## Cu3ScO6 (space group Cmmm, no. 65)
a test of r²SCAN+U's magnetic order (no splitting calculated) results
remark: not an altermagnet
mean altermagnetic splitting in HSE06: 0.000 eV